DFT results

Within r²SCAN, padmaite (BiPdSe) is found to have a magnetic moment per atom of 0.00 μB per atom.
Within r²SCAN, Sr5Al5Si (P-6m2, hexagonal) is found to have a magnetic moment per atom of 0.00 μB per atom.
Sr2ZnSbP (P-6m2, hexagonal) was studied in r²SCAN, where its magnetic moment per atom equals 0.00 μB per atom.
Within r2SCAN+rVV10, Mg2GeSiN4 (Pmn21) is found to have a magnetic moment per atom of 0.00 μB per atom.
Within r²SCAN, Rb2CrO3 (Cmce, orthorhombic) is found to have a magnetic moment per atom of 0.00 μB per atom.
Within r²SCAN, Ca4RhIn (P-1) is found to have a magnetic moment per atom of 0.00 μB per atom.
Within r²SCAN, Ba4Nb14O23 (Cmmm, orthorhombic) is found to have a magnetic moment per atom of 0.00 μB per atom.
Within r²SCAN, CaPd4Si3 (P4/mmm, tetragonal) is found to have a magnetic moment per atom of 0.00 μB per atom.
AlV3O6 (C2) was studied in r2SCAN+U (remark: the magnetic order is undecided), where its magnetic moment per atom equals 0.20 μB per atom.
Within HSE06, MgZr2O5 (Cmcm, orthorhombic) is found to have a magnetic moment per atom of 0.00 μB per atom.
TiNb5C6 (C2/m, monoclinic) was studied in r²SCAN, where its magnetic moment per atom equals 0.00 μB per atom.
Pb(SeH)I (P63mc) was studied in r2SCAN+rVV10, where its magnetic moment per atom equals 0.00 μB per atom.
Within HSE06+D3, HgZnS2 (R3m, rhombohedral) is found to have a magnetic moment per atom of 0.00 μB per atom.
Within HSE06, aragonite CaCO3 (Pnma) is found to have a magnetic moment per atom of 0.00 μB per atom.
Hf9W4Fe (P63/mmc) was studied in r²SCAN (remark: the magnetic order is undecided), where its magnetic moment per atom equals 0.00 μB per atom.
CuGeAsTe (R3m) was studied in r²SCAN, where its magnetic moment per atom equals 0.00 μB per atom.
Within HSEsol, Li2CdTiO4 (P2/c, monoclinic) is found to have a magnetic moment per atom of 0.00 μB per atom.
Within r²SCAN, Sc2ZrC2 (R-3m, rhombohedral) is found to have a magnetic moment per atom of 0.00 μB per atom.
Within r²SCAN, La3Pt2 (R-3, rhombohedral) is found to have a magnetic moment per atom of 0.00 μB per atom.
Within r²SCAN, Cu2Al2Se3S (C2, monoclinic) is found to have a magnetic moment per atom of 0.00 μB per atom.
K2BaCdP2 (Pmc21) was studied in r²SCAN, where its magnetic moment per atom equals 0.00 μB per atom.
NdFe3(BO3)4 (R32, rhombohedral) was studied in r2SCAN+U (remark: 4f moments left out), where its magnetic moment per atom equals 0.00 μB per atom.
MgSc2S3 (C2/m, monoclinic) was studied in r²SCAN, where its magnetic moment per atom equals 0.00 μB per atom.
Within r2SCAN+rVV10, K2TlGdI6 (C2, monoclinic) (remark: the magnetic order is undecided) is found to have a magnetic moment per atom of 0.70 μB per atom.